First-principles data

Crystal	Space group	Case	Method	Remark	Result
B$_{2}$Cs$_{3}$O$_{6}$Sc	P2$_{1}$	temperature: 300	Boltzmann equation in PET-MAD, on a structure that the potential relaxed and DFT didn't	-	average κ$_{L}$ at 300 K (MLIP, BTE) 0.49 W/(m·K); lattice contribution to the thermal conductivity at 300 K, maximum over all directions (Boltzmann transport, machine-learnt potential) 0.59 W/(m·K); smallest eigenvalue of κ$_{lat}$ (ML potential, phonon BTE, T = 300 K) 0.36 W/(m·K); max/min LTC anisotropy at 300 K (MLIP-BTE) 1.62; average lattice thermal conductivity without isotope scattering at 300 K from the Boltzmann transport equation with a machine-learned interatomic potential 0.49 W/(m·K); average phonon broadening relative to mode frequency at 300 K from the BTE with a machine-learning force field 6.07 %
TaW$_{7}$	Im$\bar{3}$m	-	r2SCAN	-	total magnetic moment per atom 0.00 Bohr magnetons per atom
AsBiTe$_{3}$	R3m	-	r²SCAN+rVV10	-	modulus of rigidity 20 GPa; modulus of elasticity in tension 49 GPa
PbTbF5	P3m1	-	DD-r²SCANH	4f levels left out	DD-r²SCANH direct–fundamental gap difference E$_{g}$,dir − E$_{g}$ 1.15 eV